{"formula": "Si(111) with one H on each top Si atom", "case": "etch step (*Si)3SiCl + HCl(g) → (*Si)2SiCl2 + *SiH (HCl breaking the Si-Si back bond), 1.15 nm² supercell", "xc": "transition-state theory on RPBE//r²SCAN+rVV10", "remark": "r2SCAN+rVV10 missed its lab check on barriers; a higher saddle may lie on the way; a lower path may exist; other bonds change too", "log10 of the rate of crossing the barrier in s⁻¹ (from the gas at 1 Torr, per free site, 25 °C)": -36.1, "log10 of the rate of crossing the barrier in s⁻¹ (from the gas at 1 Torr, per free site, 250 °C)": -19.3, "log10 of the rate of crossing the barrier in s⁻¹ (from the gas at 1 Torr, per free site, 600 °C)": -10.2}